## PdPt2Te6 in R-3
PBEsol results
polycrystalline longitudinal sound velocity: 3.468 km/s
S-wave velocity of the polycrystalline material: 1.934 km/s
Debye temperature from elastic constants: 221.8 K

## W2TaSi2C5 in No. 156
BLYP results
calculated band-gap energy: 0.0 eV

## Ca2Pd2Li in No. 71
r2SCAN+D3(BJ)-ATM results
calculated band-gap energy: 0.0 eV

## Ti2MoNi in P4/mmm
HSE06 results
density of states within about 0.2 eV of the Fermi energy: 0.631 states/eV per atom

## CdAsS2Br in No. 12
PET-OMat-S+D3(BJ) (machine-learned potential) results
remark: without LO-TO splitting
highest optical phonon frequency at Γ: 348 cm-1

## W2CrSi2C5 in No. 156, same cell size and shape as W2HfSi2C5
r2SCAN results
remark: without LO-TO splitting
highest optical phonon frequency at Γ: 690 cm-1

## Ti2Sn in No. 139, shear strain of +2.4% between the [001] and [100] directions
PET-OMAD-S (machine-learned potential) results
lowest ω_opt(Γ) (< 0 if imaginary): 184.8 cm-1

## BaLaTe2 in R-3m
r2SCAN results
mean atomic volume: 38 Å3/atom

## D022 TaPd3 in I4/mmm, +1.2% uniaxial strain along [100]
PBEsol results
lowest ω_opt(Γ) (< 0 if imaginary): 127.8 cm-1

## AsNS2F6 in C2/m, at 1 GPa
HSE06+D3(BJ) results
calculated Eg^dir: 3.346 eV

## Ni4Zn3Al in No. 139
PBEsol results
compression modulus: 173 GPa

## Sr2Cu2CdO2S2 in No. 139
MS2 results
remark: doubtful: the gap is so narrow that the bands may be crossed or inverted
calculated Eg^dir: 1.151 eV